First-principles data

PBEsol predicts that TiPbBa2O6 [Fm-3m, #225] (+3% biaxial strain in the (001) plane, other dimensions held) has an energy relative to the unstrained cell of 24.09 meV/atom and a mean in-plane stress, positive in tension of 8.844 GPa. PBEsol gives MgB4 [Pnma, #62] (+1.2% biaxial strain in the (001) plane) an energy relative to the unstrained cell of 2.321 meV/atom and a mean in-plane stress, positive in tension of 3.551 GPa. r2SCAN+D3(BJ) gives Ga7InTe3Se5 [P3m1, #156] (-1.5% biaxial strain in the (0001) plane) an energy relative to the unstrained cell of 4.421 meV/atom and a mean in-plane stress, positive in tension of -1.699 GPa. SevenNet-l3i5+D3(BJ) (machine-learned potential) predicts that RbKH2I4 [I422] (+1.5% uniaxial strain along [100]) has an energy relative to the unstrained cell of 0.304 meV/atom and a uniaxial stress, positive in tension of 0.186 GPa. SevenNet-l3i5 (machine-learned potential) gives NiLa2O4 [I4/mmm, #139] (+1.5% uniaxial strain along [001]) (remark: not the ground state) an energy relative to the unstrained cell of 1.757 meV/atom and a uniaxial stress, positive in tension of 2.708 GPa. PET-OMAD-S (machine-learned potential) predicts that CaGa2Se2Te2 [Cccm] (+2.4% biaxial strain in the (001) plane) has an energy relative to the unstrained cell of 7.196 meV/atom and a mean in-plane stress, positive in tension of 1.686 GPa. PET-OMat-S+D3(BJ) (machine-learned potential) gives Ag3PSe4 [Pmn2_1, #31] (+3% biaxial strain in the (001) plane, other dimensions held) an energy relative to the unstrained cell of 13.09 meV/atom and a mean in-plane stress, positive in tension of 2.752 GPa. PET-OMat-S (machine-learned potential) gives MgHgZn2TeSe3 [Cm] (-3% biaxial strain in the (001) plane) an energy relative to the unstrained cell of 8.662 meV/atom and a mean in-plane stress, positive in tension of -1.720 GPa. r2SCAN+rVV10+SOC predicts that BiSc2LiO6 [R3, #146] (-0.75% biaxial strain in the (0001) plane) has an energy relative to the unstrained cell of 1.119 meV/atom and a mean in-plane stress, positive in tension of -2.066 GPa. CHGNet 0.3.0 (machine-learned potential) gives HfNiAl [P-62m] (-1.2% uniaxial strain along [1-100]) (remark: doubtful: it relaxed to a cell whose proportions differ from the given one's by over 8%) an energy relative to the unstrained cell of 0.292 meV/atom and a uniaxial stress, positive in tension of -0.455 GPa. PBEsol gives Cu6BiSbSe8 [Amm2] (+3.6% biaxial strain in the (001) plane, other dimensions held) an energy relative to the unstrained cell of 23.16 meV/atom and a mean in-plane stress, positive in tension of 4.245 GPa. r2SCAN gives Nb2Hf2B3 [C2/m, #12] (+2% biaxial strain in the (001) plane) (remark: doubtful) an energy relative to the unstrained cell of 11.31 meV/atom.